DFT-PBE run on Mg7V [Fm-3m] (remark: not the ground state) finished: volume = 21.6 Å³ per atom
DFT (r2SCAN) run on TiWC [P3m1], +2% biaxial strain in the (10-10) plane finished: volume = 12.9 Å³ per atom